Simulation summary

VNi [P4/nmm], (001) surface, 10.8 Å film by r2SCAN+rVV10 → near-Fermi-level density of states (DOS, window half-width ≈ 0.2 eV) 0.902 states/eV per atom, degree of spin polarisation around EF 30.18 %, largest atomic spin magnetic moment 1.682 μB
Ca₂MoAgO₆ [C2/m] by r2SCAN → ΔHf -2.3 eV/atom
FeOsIn6 [Pmn21] by PBEsol → median energy of optical transitions 2.242 eV, enthalpy of mixing ΔH_mix from the P42/mnm end members OsIn₃ and FeIn₃ 2.707 meV atom⁻¹
Mg₂Ru₂Sn, (100) thin film, about 10 Å thick (on the ordered crystal's own axes) by HISS (remark: doubtful: the cells may be in different spin or electronic states, so their differences needn't come from the stated change) → near-Fermi-level density of states (DOS, window half-width ≈ 0.2 eV) 0.402 states/eV per atom
Sr₂CuO₂ClBr [I4mm], (100) surface, 5.9 Å film by HSE06 (remark: doubtful: it includes the strain energy of another functional's geometry) → specific surface energy 0.9 J/m2
Mg₂CdZnSe₄ [I-42m], (100) surface, 14.8 Å film by PBEsol → specific surface energy 1.1 J/m2
PtAg₃ [Pm-3m], Fe_Pt, 1 in 8 by LDA → near-Fermi-level density of states (DOS, window half-width ≈ 0.4 eV) 0.429 states/eV per atom, degree of spin polarisation around EF -32.14 %, total spin moment per cell 3.161 μB, largest atomic spin magnetic moment 3.128 μB
Th3P4-type zirconium(IV) nitride, Mn_Zr, 1 in 12 by WC (remark: doubtful: the moment doesn't fit the electron count, so bands are partly filled on this k-mesh) → total spin moment per cell 3.725 μB, largest atomic spin magnetic moment 3.449 μB
TiMoAuAl [Pmmm], neutral Heᵢ, 32-atom cell by BEEF-vdW → near-Fermi-level density of states (DOS, window half-width ≈ 0.4 eV) 0.574 states/eV per atom
IrPdPtAgO₆ [R3] by r2SCAN → near-Fermi-level density of states (DOS, window half-width ≈ 0.4 eV) 0.584 states/eV per atom, GH 29.65 GPa, Young's modulus E in the Hill approximation 84.35 GPa, C11 257.9 GPa, C12 191.5 GPa, C13 151.5 GPa
Hf₂AgCu [P4mm], Zn_Ag, 1 in 8 by LDA (remark: doubtful: it includes the strain energy of another functional's geometry) → substitutional energy 0.0 eV
Hf₆GeAs₂ [P31m], neutral Ge_As, 27-atom cell, from the pure elements by PBEsol → formation energy E_f 0.3 eV